Calculated properties

1. an isolated pair of neutral Sc and Tc atoms, lowest electronic state found, relative to the separate atoms: scalar-relativistic Hartree-Fock (remark: not checked against measurements) interaction energy at a separation of 0.25 Å 9432.3 eV, interaction energy at a separation of 0.3 Å 6285.8 eV, interaction energy at a separation of 0.35 Å 4255.9 eV, interaction energy at a separation of 0.4 Å 2954.0 eV, interaction energy at a separation of 0.45 Å 2124.0 eV, interaction energy at a separation of 0.5 Å 1565.5 eV
2. Ta (space group Im-3m), free-standing 1.09 nm diameter [110] nanowire, 24 atoms per repeat: PBEsol + non-self-consistent spin-orbit coupling on rescaled r²SCAN geometries (remark: functionals differ widely on its moments) N(EF) 1.13 states/(eV atom)
3. C–O bond scission in cyclo[CH(O)CHCHCHCH]* to give C5H5* and O* on Ru(10-15): r²SCAN+rVV10//rev-vdW-DF2 (remark: the same calculation in rev-vdW-DF2 missed its lab check) activation energy from the adsorbed reactant 0.15 eV
4. 4H-polytype SiC(000-1) covered by H, reaction CH3(g) + H* → CH4(g) (abstraction by a radical) at a surface C atom, surface supercell of 0.98 nm²: RPBE//r²SCAN+rVV10 (remark: r2SCAN+rVV10 missed its lab check on barriers) Ea (relative to the adsorbed state) 0.34 eV, ΔE‡ measured from the infinitely separated reactants 0.38 eV, reverse barrier from the adsorbed products 0.75 eV, Ea,overall incl. desorption (largest energy increase from any state to a later one) 0.38 eV